First-principles data

## CuScY (I4mm), neutral scandium vacancy, 27-atom host supercell, chemical potentials taken from the elemental phases
r2SCAN results
formation energy E_f: 1.4 eV